DFT results

formula; symmetry; system; theory; upper cut-off frequency enclosing 50% of the integrated spectral thermal conductivity κ(ω) for 100 nm grains [cm-1]; upper cut-off frequency enclosing 90% of the integrated spectral thermal conductivity κ(ω) for 100 nm grains [cm-1]
Ca2FeNbO6; P21/c, No. 14; T = 300 K; r2SCAN+U; 98; 274
F6NiPt; P-31c, No. 163; T = 600 K; r2SCAN+U; 66; 182